Computed values

At the r²SCAN level, LiSbAs2 [I-42d] (remark: without LO-TO splitting) shows a highest Γ-point phonon frequency of 357 cm^-1. At the BEEF-vdW level, Sc2AlIn [Fm-3m] (on the lattice of Sc2ZnIn) (remark: without LO-TO splitting) shows a highest Γ-point phonon frequency of 244 cm^-1. According to HSE06, Ni<sub>2</sub>Ga<sub>2</sub>Al [P-3m1] (+0.5% biaxial strain in the (0001) plane) (remark: without LO-TO splitting) has a highest Γ-point phonon frequency of 345 cm^-1. According to GFN1-xTB (tight binding), InAl<sub>3</sub>As<sub>3</sub>Bi [P3m1] (remark: without LO-TO splitting) has a highest Γ-point phonon frequency of 322 cm^-1. At the r²SCAN level, Co<sub>2</sub>GaGe [Fm-3m] (+4.5% biaxial strain in the (001) plane) (remark: without LO-TO splitting) shows a highest Γ-point phonon frequency of 219 cm^-1. At the PBEsol level, BaMgLa<sub>2</sub>O<sub>5</sub> [Immm] (remark: without LO-TO splitting) shows a highest Γ-point phonon frequency of 714 cm^-1. At the PET-OMat-S (machine-learned potential) level, CaLa2Ir [R-3m] (remark: without LO-TO splitting) shows a highest Γ-point phonon frequency of 132 cm^-1. At the PBEsol level, ZnHfN2 [R-3m] (remark: without LO-TO splitting) shows a highest Γ-point phonon frequency of 631 cm^-1. At the PET-OMat-S (machine-learned potential) level, Nb<sub>4</sub>VCN<sub>4</sub> [P-6m2] (remark: without LO-TO splitting) shows a highest Γ-point phonon frequency of 681 cm^-1. At the r²SCAN level, Hf<sub>2</sub>RhAu<sub>3</sub> [P4mm] (+1% uniaxial strain along [110]) (remark: without LO-TO splitting) shows a highest Γ-point phonon frequency of 168 cm^-1. According to PBEsol, YIrP2 [I-4m2] (remark: without LO-TO splitting) has a highest Γ-point phonon frequency of 386 cm^-1. At the PET-MAD-S 1.6 (machine-learned potential) level, ZrIn<sub>3</sub> [I4/mmm] (+1.2% biaxial strain in the (001) plane) (remark: without LO-TO splitting) shows a highest Γ-point phonon frequency of 175 cm^-1.